First-principles data

crystal & symmetry & functional & predicted Ce³⁺ 5d level position below the host CBM [eV] \\
\hline
SrCaBN2Cl & Pnma & r2SCAN+U, at the ground state's structure & 0.88 \\